compound  space group  case  method  remark  result
Ge(GeH3)2(OH)-H + HO2⁻ reaction (aqueous Ge–H oxidation, Ge cluster model)  -  3 additional explicit water molecules, 1 M etchant, stepwise oxidation, alternative to the lowest pathway found  LC-ωPBE-D3(BJ)/SMD//B3LYP-D4  this method missed its lab check; rough, as a constrained structure stands in for a saddle; ωB97M-V's barriers for Ge and SiGe are far above those from measured etch rates  Δ‡G at 25 °C (greatest increase from the reactants or any preceding local minimum) 148.3 kJ mol⁻¹
O(2×2)/Ru(0001) surface with hcp-site O at 1/4 ML coverage  -  C atom (bonded to 3 H and Si) of intact adsorbed SiMeCl3, at a coverage of 0.99/nm²  PBEsol ΔSCF on r2SCAN+rVV10 geometries  its lab check passed, but had no case like this; at best metastable, as a reacted form is lower  EB(C 1s) (EF = 0, calibrated to one experimental line) 284.68 eV
ligand-exchange pathway from SiCl3CH3 + Al(CH3)3 to SiCl2(CH3)2 + Al(CH3)2Cl in the gas phase  -  -  ωB97M-V//ωB97X-D3(BJ)  not checked against measurements  enthalpy of the singlet transition state relative to the separated reactants at 298 K 76.2 kJ mol⁻¹
amorphous Al2O3 with 5.4 oxygen atoms per nm² of its clean surface exchanged for bromine at 2 Br per O  -  reaction O(surface) + 2 HBr(g) → 2 Br(surface) + H2O(g), 1.11 nm² surface cell  HSE06//r2SCAN+rVV10  not checked against measurements; a rebuilt layer, which a real surface needn't reach; one patch of a glass that a learned potential made; the slab may be too thin  average reaction energy from zero to this coverage -0.55 eV; mean ΔE_rxn from 2.7 nm⁻² up to this coverage 0.09 eV
amorphous In-Ga-Zn-O (In:Ga:Zn = 2:1:1)  -  O atom (bonded to 2 In and 1 Ga; 3.82 Å from the defect) at interstitial H (charge +1; as a hydroxyl; nearest metals Ga at 2.3 Å, In at 2.6 Å, In at 2.8 Å, Ga at 3.1 Å and In at 3.2 Å)  r2SCAN  such values missed their lab check; a learned potential made the glass; includes a lasting rearrangement of the glass  oxygen-17 quadrupolar coupling C_Q 5.09 MHz; asymmetry parameter of the nuclear quadrupole interaction 0.35
Cu2O (copper(I) oxide)  Pn-3m  interstitial H (H_i), total magnetization (μB): 0 for q = +1, 1 for q = 0, metastable minimum for q = +1  DD-r2SCAN  such values missed their lab check  PL FWHM (0 K, electron capture, initial charge +1) 0.15 eV; PL FWHM (0 K, hole capture, initial charge 0) 0.14 eV
amorphous InGaZnO4  -  O atom (bonded to 1 In, 1 Ga and 1 Zn; 3.07 Å from the defect) at an O vacancy with one H 2.2 Å away (charge -1; as H on metal; the missing O was bonded to 1 Ga and 2 Zn; the metals nearest to the vacant site are Zn at 1.6 Å, Ga at 1.7 Å, Zn at 1.7 Å, Zn at 2.7 Å and Zn at 3.3 Å)  HSE06 on r2SCAN geometries  such values missed their lab check; a learned potential made the glass; it may ionize in a larger cell; metals trap two of the electrons, and in HSE06 such forms are almost never as stable as charge +1  oxygen-17 quadrupolar coupling C_Q 5.40 MHz
wurtzite aluminum nitride  -  Mg–vacancy defect pair (MgAl–VN), charge +1, spin 1/2, about Cs symmetry, nucleus: N with 4 Al at 1.84 to 1.92 Å, 1.84 Å from the atom with the most spin, mean of 2 alike  HSE06  -  ¹⁴N principal hyperfine coupling constant (smallest in magnitude) 3.34 MHz; ¹⁴N A-tensor eigenvalue of intermediate magnitude 3.37 MHz; ¹⁴N hyperfine A-tensor eigenvalue with the largest absolute value 7.16 MHz; core-polarization correction to the ¹⁴N Fermi-contact hyperfine coupling -1.09 MHz
gas-phase abstraction Mo(PhMe)2 + CH3 → Mo(cyclo[C(CH2)CHCHCHCHCH])(PhMe) + CH4  -  -  r2SCAN-D4//ωB97X-D3(BJ)  the same calculation in ωB97M-V missed its lab check on transition metals' reaction enthalpies  enthalpy change of the reaction at 298 K -70.8 kJ mol⁻¹
isolated Zn(ads) at step B (triangular microfacet) of Hf(0001)  -  -  transition-state theory on PBEsol  the same calculation in r2SCAN+rVV10 missed its lab check on barriers  rate constant k(25 °C) per path for descent of the step by hopping 59 s⁻¹; rate constant k(100 °C) per path for descent of the step by hopping 8300 s⁻¹; rate constant k(250 °C) per path for descent of the step by hopping 2.4e+06 s⁻¹; rate constant k(400 °C) per path for descent of the step by hopping 5.4e+07 s⁻¹
one Si atom on suspended monolayer hexagonal BN with a tetravacancy of one B and its three bonded neighbours  -  -  RPBE-D3(0) on r2SCAN+rVV10 geometries  barely checked against measurements  E_ads at the preferred site (vs. isolated atom, > 0 if bound) 2.41 eV; energy of the most stable site referenced to the pristine-sheet adatom -1.76 eV
Mo(CO)6 on Ge(100)-(2×1) bearing an OH–H pair on every dimer in the same-side (non-alternating) arrangement along the row  -  molecularly adsorbed at 0.78 per nm²  r2SCAN+rVV10  not checked against measurements  energy of adsorption, negative when adsorption is favorable -0.60 eV
amorphous oxide of In and Ga in the atomic ratio 1:1  -  O atom (neighbours Ga at 1.90 Å (which has 3 O), In at 2.16 Å (6 O), In at 2.20 Å (5 O); 4.43 Å from the defect) at an O vacancy holding one H (charge 0; as H on metal; the missing O was bonded to 1 In and 2 Ga; nearest metals Ga at 1.8 Å, In at 2.1 Å, Ga at 2.8 Å, In at 3.5 Å and Ga at 3.7 Å)  LAK on r2SCAN geometries  not checked against measurements; a learned potential made the glass; it may ionize in a larger cell; this form is never the stable one in HSE06  ¹⁷O isotropic hfcc -63.8 MHz; smallest-magnitude principal component of the oxygen-17 hyperfine interaction -52.1 MHz; intermediate-magnitude principal value of the ¹⁷O hyperfine tensor -52.3 MHz; ¹⁷O hyperfine tensor eigenvalue of greatest magnitude -87.0 MHz
m-hafnia  -  F–Y defect pair (FO–YHf), charge -1, spin 1/2, on the O site with 3 Hf at a mean 2.08 Å, about C1 symmetry, nucleus: Hf with 7 O at 2.04 to 2.24 Å, 3.53 Å from the atom with the most spin  HSE06  -  net spin within the atom's Voronoi cell 0.010 electrons; d-projected spin magnetization within the atom's PAW sphere 0.010 electrons
Al,Ti-codoped polar orthorhombic (Pca2_1) Hf0.5Zr0.5O2 with Al on 6.25% and Ti on 3.12% of the cation sites and compensating vacancies on 1.56% of the O sites  -  fully relaxed, one Zr15Hf14Al2TiO63 SQS, lowest unconstrained polarization switching pathway found for 32 f.u.  PBEsol  not checked against measurements  energy barrier for polarization reversal 25.6 meV per formula unit
beta-gallium(III) oxide  C2/m  Al–Ti defect pair (AlGa–TiGa), charge 0, spin 1/2, on the Ga site with 6 O at a mean 2.00 Å and the Ga site with 6 O at a mean 2.00 Å, about C1 symmetry, nucleus: Ti with 6 O at 1.96 to 2.15 Å, part of the defect and with the most spin  r2SCAN on HSE06 geometries  -  net spin within the atom's Voronoi cell 0.885 electrons
Si0.5Ge0.5(100)-(2×1):Cl (one Cl per dimer atom)  -  etch step (*Si)GeCl3 → *SiCl + GeCl2(g) (GeCl2 leaving; once the site has reacted with 2 HCl), Ge–Cl = 2.15/2.15/2.15 Å and Ge–Si = 2.43 Å at the reacting Ge before scission of its 2.15 and 2.43 Å bonds, 1.22 nm² supercell  RPBE//r2SCAN+rVV10  r2SCAN+rVV10 missed its lab check on desorption; includes the strain of a crowded layer; may include the relief of strain in an etched pit; one random arrangement of the alloy  net energy change of the reaction ending in isolated products -1.36 eV; E_des of the gaseous product -0.28 eV
Ti-doped orthorhombic Pbcn Hf0.5Zr0.5O2 with 12.5% of cation sites doped  -  in-plane lattice fixed to the polar phase's (111) plane at +2% biaxial strain, most stable orientation of this phase, one Hf14Zr14Ti4O64 special quasirandom structure  PBEsol  not checked against measurements  computed band gap Eg (counting any defect levels) 3.31 eV
CH2CNCCH adsorbed on Co/Si-terminated CoSi2(110)  -  -  optB88-vdW//rev-vdW-DF2  the same calculation in rev-vdW-DF2 missed its lab check on binding energies  Gibbs free energy change on adsorption (harmonic) at 200 °C and 10 Pa -2.31 eV; Gibbs free energy change on adsorption (harmonic) at 300 °C and 10 Pa -1.97 eV; Gibbs free energy change on adsorption (harmonic) at 400 °C and 10 Pa -1.64 eV
bare TiSi2 (001) substrate (C54 phase)  -  surface Ti atom (bonded to 8 Si, and to Al of the adsorbate; level with the adsorbate-free surface's top heavy atom) beside reacted AlHMe2 (split into C2H6Al (on Si and Ti) and H (on Si and Ti)), at a coverage of 0.64/nm²  RPBE ΔSCF on r2SCAN+rVV10 geometries  its lab check passed, but had no case like this; the thin slab distorts; the surface is metastable, as it has a lower form; other products may be lower  ΔEB(Ti 2p3/2) relative to the substrate line 0.55 eV
reactant complex (RC) for the ligand-exchange reaction MoO2(C2H5)Br + Zn(C2H5)2 → MoO2(C2H5)2 + Zn(C2H5)Br in the gas phase  -  singlet state  PW6B95-D3(BJ)//ωB97X-D3(BJ)  not checked against measurements  relative enthalpy ΔH at 298 K (isolated reactants taken as zero) -29.6 kJ mol⁻¹
ordered Hf0.5Zr0.5O2  Pc  Al–Al defect pair (AlHf–AlHf), polar orthorhombic polymorph, (001) planes occupied alternately by hafnium and zirconium, defect with net charge -1, electron spin 1/2 and symmetry close to C1  HSE06  this charge is never the stable one  total spin population on the Al atoms -0.01 electrons; total spin population on the Hf atoms 0.00 electrons; total spin population on the O atoms 1.02 electrons; total spin population on the Zr atoms -0.01 electrons
IrO2 (iridium dioxide)  P4_2/mnm  Ga diffusing interstitially  r2SCAN  -  Bader charge on Ga in the most stable configuration 1.85 e; μ(Ga) in the lowest-energy state 0 μ_B; ground-state relaxation volume 14.3 Å3; minimum Ga-O distance in the ground state 1.88 Å
polar o-Hf0.75Zr0.25O2 with 12.5% of the cations replaced by Ga and 3.12% of the O sites left vacant as compensation  -  no applied stress, one SQS realization with cell contents Hf21Zr7Ga4O62  r2SCAN  not checked against measurements; the polar phase is strongly distorted  Hill bulk modulus, BH 184 GPa; shear modulus (Voigt–Reuss–Hill average) 84 GPa